germanium-I, substitutional O impurity, charge -2, O relaxed off the site, like an interstitial beside a vacancy / r²SCAN (remark: rough, as its electronic state depends on the k-points; rough, as an atom is too loosely held to be harmonic; sensitive to a small gap between the defect's levels) / stretching force constant between O and Ge (the 2 nearest Ge among the neighbors of O and of its starting site): 13.7 eV/Å² / stretching force constant between O and Ge (the 3rd nearest Ge among the neighbors of O and of its starting site): 0.2 eV/Å² / stretching force constant between O and Ge (the 4th nearest Ge among the neighbors of O and of its starting site): 0.4 eV/Å² / stretching force constant between O and Ge (the 5th to 6th nearest Ge among the neighbors of O and of its starting site): 0.7 eV/Å²